Calculated properties

Mo3InO9 in P6mm
functional: GGA-PBEsol
density of states within about 0.4 eV of the Fermi level: 0.333 states/eV per atom
spin polarisation near the Fermi level: 11.27 %
largest spin moment on one atom: 0.167 μB

Pt3S3TeSe2 in Cm, +0.8% biaxial strain in the (001) plane
functional: WC
density of states within about 0.2 eV of the Fermi level: 0.164 states/eV per atom